When cadmium at the indium position (site 1 of 5) in rhombohedral Sn3In5Au4 (R3m) (20% Cd) is calculated with DFT-r2SCAN, the density of states within about 0.4 eV of the Fermi level is 0.317 states/eV per atom.
When Ta substituting for Ti in A15 Ti3Ir (Pm-3n) (1 in 24) is calculated with HSE12s, the density of states within about 0.4 eV of the Fermi level is 0.919 states/eV per atom.
We ran DFT-HSE06 on a neutral hydrogen interstitial defect in hexagonal InCu6Ag (P-6m2) (24-atom cell) and found that its density of states within about 0.4 eV of the Fermi level is 0.188 states/eV per atom.
We ran DFT-HSE06 on neutral lanthanum on the palladium site (site 3 of 3) in orthorhombic Pd5PtLa2 (Pbam) (32-atom cell) and found that its density of states within about 0.4 eV of the Fermi level is 0.197 states/eV per atom.
When trigonal Ti3HfAs2P2 (P3m1) is calculated with DFT-PBEsol, the density of states within about 0.4 eV of the Fermi level is 0.362 states/eV per atom.
We ran N12 on Ti2RhCo5 (I4/mmm) and found that its density of states within about 0.4 eV of the Fermi level is 1.408 states/eV per atom.
We ran SCAN on tetragonal Au2Pd10SbAs (I4/mmm) and found that its density of states within about 0.4 eV of the Fermi level is 0.505 states/eV per atom.
We ran DFT-r2SCAN on tungsten at the ruthenium position (next to 2 Al, 2 Rh, 4 Ru and 6 Ti) in orthorhombic Al2RhRu3Ti2 (Pmm2) (1 in 12) and found that its density of states within about 0.4 eV of the Fermi level is 0.483 states/eV per atom.
We ran TM on rhombohedral Sb (R-3m) and found that its density of states within about 0.4 eV of the Fermi level is 0.175 states/eV per atom.
When triclinic Co2La2B3C (P1) is calculated with DFT-PBEsol (remark: doubtful: the average over energy may be far from the value at the Fermi level itself, and can even change the other way), the density of states within about 0.4 eV of the Fermi level is 0.589 states/eV per atom.
When tetragonal Zr3Sb4 (I4/mmm) is calculated with DFT-r2SCAN, the density of states within about 0.4 eV of the Fermi level is 0.471 states/eV per atom.
When neutral zirconium on the hafnium site in hexagonal Zr2HfN3 (P-6m2) (48-atom cell) is calculated with DFT-HSE06, the density of states within about 0.4 eV of the Fermi level is 0.191 states/eV per atom.
We ran SOGGA11 on a neutral vacancy on the scandium sublattice (site 1 of 2) in hexagonal SnSc4C2Sb (P-6m2) (32-atom cell) and found that its density of states within about 0.4 eV of the Fermi level is 0.351 states/eV per atom.
We ran DFT (LDA) on a neutral vacancy on the calcium sublattice (7-fold site) in monoclinic Al4Ca5 (C2/m) (36-atom cell) and found that its density of states within about 0.4 eV of the Fermi level is 0.775 states/eV per atom.
When tetragonal IrFeO4 (I41md) is calculated with vdW-DF-cx, the density of states within about 0.4 eV of the Fermi level is 0.546 states/eV per atom and the largest spin moment on one atom is 1.057 μB.
When monoclinic MnZr10Sb5 (C2) is calculated with DFT-PBEsol, the density of states within about 0.4 eV of the Fermi level is 0.854 states/eV per atom, the spin polarisation near the Fermi level is 1.76 % and the largest spin moment on one atom is 2.099 μB.